{"compound": "zinc-blende ZnS(110), with one H2S for each top Zn, a third of them split into SH and H", "system": "recoil ejection of Zn(SH) from the surface, single trajectory, recoil energy 10.83 eV, whole Zn(SH) group kicked along the outward surface normal, 3 Zn–S bonds to the surface, group's Zn atom 2.71 Å below the topmost atom, 1.22 nm² cell, 0 K", "method": "r²SCAN molecular dynamics", "vertical displacement of Zn(SH) at 92.92 fs [Å]": 3.50, "vertical displacement of Zn(SH) at 112.72 fs [Å]": 4.03, "vertical displacement of Zn(SH) at 134.72 fs [Å]": 4.52, "vertical displacement of Zn(SH) at 161.12 fs [Å]": 5.03, "vertical displacement of Zn(SH) at 191.92 fs [Å]": 5.53, "vertical displacement of Zn(SH) at 229.32 fs [Å]": 6.02}